Simulation summary

At the LAK ΔSCF on r²SCAN geometries level, the nearest metal to an H on metal at an O vacancy holding two H (charge 0) in amorphous form of InGaZnO4 (remark: not checked against measurements; a learned potential made the glass; some sites aren't minima in HSE06; some sites include a lasting rearrangement of the glass) shows a Zn 2p XPS binding-energy shift from the element's average in the defect-free film (mean over 14 Zn-occupied sites) of 0.14 eV, a minimum Zn 2p core-level shift (CLS) across 14 Zn sites, referenced to the mean Zn binding energy in the defect-free film of -0.43 eV, a Zn 2p BE shift vs. the defect-free film's Zn mean (highest of 14 sites occupied by Zn) of 0.68 eV, a 1σ spread of the Zn 2p core-level binding-energy shift over 14 sites where that atom is Zn of 0.31 eV, a Zn 2p XPS binding energy shift from the zinc average of the defect-free film, mean of the 8 sites coordinated to 3 O and 1 H of 0.20 eV and a Zn 2p XPS binding energy shift from the zinc average of the defect-free film, mean of the 3 sites coordinated to 4 O and 1 H of -0.30 eV.